First-principles data

1. bare C54-TiSi2(001), surface Ti atom (bonded to 8 Si, and to F of the adsorbate; 0.1 Å above the adsorbate-free surface's top heavy atom; one of 2 alike) beside reacted hexafluorobutadiene (split into C4F3 (on Si and Ti) and 3 × F (on Ti)), coverage 0.64 per nm²: r2SCAN+rVV10 (remark: the thin slab distorts; the surface is metastable, as it has a lower form; other products may be lower) shortest Ti–Si bond length 2.63 Å, maximum Ti–Si bond length 2.89 Å, bond length between surface Ti and adsorbate F 1.80 Å